Simulation summary

crystal; space group; case; theory; result
Cd3HgZn2S6; Cm; -1.2% uniaxial strain along [100]; r2SCAN; "distance from S to its farthest first-shell neighbor 2.588 Å; average lateral strain 0.454 %"
MnNi2SnS6; Cm; +1.5% biaxial strain in the (001) plane; rev-vdW-DF2; "distance from S to its farthest first-shell neighbor 2.591 Å; (001) out-of-plane strain -1.103 %"
GeBi2S2Te2; Imm2; -; PBE; distance from S to its farthest first-shell neighbor 3.159 Å
WMo3S2Se6; Cm; -1.5% biaxial strain in the (100) plane; r2SCAN+D3(BJ); "distance from S to its farthest first-shell neighbor 2.400 Å; (100) out-of-plane strain 0.663 %"
ordered W0.25Mo0.75S2; Pmm2; at 1.5 GPa; PBE+D3(BJ); "distance from S to its farthest first-shell neighbor 2.401 Å; change in cell volume -2.589 %"
BaAg2SnS4; I222; -0.5% biaxial strain in the (001) plane; r2SCAN; distance from S to its farthest first-shell neighbor 2.457 Å
Cd4SSeTe2; Pm; at 1 GPa; PBEsol; "distance from S to its farthest first-shell neighbor 2.580 Å; change in cell volume -2.009 %"
Ge2Sb2SeSTe3; Cm; at 8 GPa; r2SCAN; "distance from S to its farthest first-shell neighbor 2.567 Å; change in cell volume -17.09 %"